DFT results

At the RPBE//rev-vdW-DF2 level, HfCp(NH)Cl adsorbed on Hf/N-terminated HfN(100) (remark: the same calculation in rev-vdW-DF2 missed its lab check) shows a formation energy w.r.t. Hf(s) + CH$_{4}$(g) + HCl(g) + NH$_{3}$(g) + H$_{2}$(g) of 2.47 eV.